First-principles data

| Formula | Space group | observed | Functional | Remark | Calculated energy band gap [eV] |
|---|---|---|---|---|---|
| Ga3Na4Ge3O12Br sodalite | - | - | HSE06 | - | 4.94 |
| Sr3Cd2O5 | R-3m | - | HSE06 | - | 3.39 |
| suredaite (SnPbS3) | - | band gap 1.05 eV (orthorhombic) | HSE06 | - | 1.60 |
| Mg2SeS | R-3m | - | HSE06 | - | 2.89 |
| LiPt2Ag2 | R-3m | - | rev-vdW-DF2 | - | 0.00 |
| Ti2Al2BiY2RbO12 | Cm | - | DD-RSH-CAM with spin-orbit coupling | - | 5.09 |
| V2Nb3O6 | R3 | - | r²SCAN+U | - | 1.09 |
| LiBe2GaSe4 | I-4 | - | DD-RSH-CAM with spin-orbit coupling | - | 3.55 |
| Zn2NiBa16Si29 | Pmm2 | - | PBEsol | - | 0.00 |
| orthorhombic ZnSnN2 | Pna21 | - | HSE06 | - | 1.41 |
| BeHgTe2 | I-42d | - | DD-r²SCANH with spin-orbit coupling | - | 1.69 |
| HgMg2Po3 | Fdd2 | - | r2SCAN | without spin-orbit coupling | 0.54 |